DFT results

* Mo [Im-3m], randomly distributed substitutional Zr on Mo sites, 3.0 for every 100 atomic sites of the perfect crystal: DFT-PBEsol density of states at the Fermi level 0.53 states/(eV atom)
* amorphous Ti45N30O25, melt-quenched: DFT-PBEsol (remark: a learned potential made the glass) density of states at the Fermi level 0.43 states/(eV atom)
* HfN [Fm-3m], free-standing (110) slab, 0.64 nm thick,, 4-atomic-layer-thick film: PBEsol on rescaled r2SCAN geometries (remark: functionals differ widely on its moments; a lower magnetic state may have been missed) density of states at the Fermi level 0.476 states/(eV atom)
* amorphous Ir$_{60}$Ta$_{15}$N$_{25}$ (a-Ir$_{60}$Ta$_{15}$N$_{25}$), generated by melt quenching: DFT-PBEsol (remark: its elements have begun to separate, so it may depend on the cell's size; a learned potential made the glass) density of states at the Fermi level 0.67 states/(eV atom)